- intermetallic Co₂Ag [I4/mmm, #139], (110)-oriented surface, 5.7 Å slab: PET-OMat-S (machine-learned potential) surface energy 1.55 J m⁻²
- Zr₃Se₄Te₂ [P3m1, #156], neutral V_Te (site 1 of 2), periodic cell with 36 atoms: DFT (r2SCAN) (remark: doubtful) DOS within ~0.4 eV of E_F 0.292 states/eV per atom